DFT results

formula & symmetry & system & method & remark & result \\
\hline
MgZr$_{2}$Ti intermetallic & P4/mmm & (110) slab, 6.4 Å slab & HSE06 & doubtful: it includes the strain energy of another functional's geometry & surface energy 1.65 J/m2 \\
Mg$_{2}$ZrRh intermetallic & P4mm & neutral Mg vacancy (12-fold site), 32-atom supercell, elemental reference states & HSE06 & doubtful: it includes the strain energy of another functional's geometry & formation energy 1.39 eV \\
CrIr$_{3}$ intermetallic & Pmmn & - & PET-OMat-S (machine-learned potential) & - & lowest optical phonon at the zone centre (negative if imaginary) 100.2 cm⁻¹ \\
IrNiSn$_{4}$ intermetallic & P4/mmm & (101) slab, 7.2 Å slab & r2SCAN & - & work function 4.33 eV \\